Calculations on Y2Sb [P4/nmm] with r²SCAN+rVV10 yield a net spin moment (with spin-orbit coupling) of 0.32 μB per formula unit.

With r²SCAN+U, we obtain for Cs2Co2PaO6 [#11] a net spin moment (with spin-orbit coupling) of 0.99 μB per formula unit.

Calculations on MgTa3Ru4 [Pmmm] with r2SCAN meta-GGA yield a net spin moment (with spin-orbit coupling) of 0.06 μB per formula unit.

With r2SCAN meta-GGA, we obtain for Cs2ScTe3O12 [#166] a net spin moment (with spin-orbit coupling) of 1.00 μB per formula unit.

With r2SCAN meta-GGA, we obtain for Pd5Au2Ga [#139] a net spin moment (with spin-orbit coupling) of 0.00 μB per formula unit.

With r²SCAN+rVV10, we obtain for CeAu2Cl6 [#15] a net spin moment (with spin-orbit coupling) of 0.11 μB per formula unit.

With r2SCAN meta-GGA, we obtain for Pd12Au3Ga [#123] a net spin moment (with spin-orbit coupling) of 0.48 μB per formula unit.

With r²SCAN+rVV10, we obtain for Ba6RhS2I3 [#12] a net spin moment (with spin-orbit coupling) of 1.81 μB per formula unit.

With r2SCAN meta-GGA, we obtain for Ta3P6TeO24 [R3] a net spin moment (with spin-orbit coupling) of 0.92 μB per formula unit.

With r2SCAN meta-GGA, we obtain for Cs2CaPu3O12 [#2] a net spin moment (with spin-orbit coupling) of 1.87 μB per formula unit.

With r2SCAN meta-GGA, we obtain for Ru6Cu3Sb8 [#164] a net spin moment (with spin-orbit coupling) of 0.16 μB per formula unit.

Calculations on Pd12Au3Al [#123] with r2SCAN meta-GGA yield a net spin moment (with spin-orbit coupling) of 0.66 μB per formula unit.

With r²SCAN+U, we obtain for Li4Fe5Sb3O16 [#8] a net spin moment (with spin-orbit coupling) of 5.00 μB per formula unit.

Calculations on Ba4Au [#8] with r2SCAN meta-GGA yield a net spin moment (with spin-orbit coupling) of 0.15 μB per formula unit.

With r2SCAN meta-GGA, we obtain for Ti12AlSn3 [#47] a net spin moment (with spin-orbit coupling) of 11.68 μB per formula unit.

Calculations on Ti3Ta4W2 [#2] with r2SCAN meta-GGA yield a net spin moment (with spin-orbit coupling) of 1.58 μB per formula unit.

Calculations on BaAuAl2 [#166] with r2SCAN meta-GGA yield a net spin moment (with spin-orbit coupling) of 0.85 μB per formula unit.

With r²SCAN+U, we obtain for RbPu3O9 [P-1] a net spin moment (with spin-orbit coupling) of 6.61 μB per formula unit.

Calculations on HfFe3P2 [#12] with r2SCAN meta-GGA yield a net spin moment (with spin-orbit coupling) of 0.38 μB per formula unit.

With r²SCAN+rVV10, we obtain for La2IBr2 [#12] a net spin moment (with spin-orbit coupling) of 0.21 μB per formula unit.

With r²SCAN+U, we obtain for K2BaPu3O12 [#2] a net spin moment (with spin-orbit coupling) of 1.87 μB per formula unit.

Calculations on Ni2Te2BrCl [#25] with r²SCAN+rVV10 yield a net spin moment (with spin-orbit coupling) of 0.15 μB per formula unit.

With r2SCAN meta-GGA, we obtain for Pd12Au3Ge [#123] a net spin moment (with spin-orbit coupling) of 0.85 μB per formula unit.

Calculations on Ba4SnGe [C2/c] with r2SCAN meta-GGA yield a net spin moment (with spin-orbit coupling) of 0.72 μB per formula unit.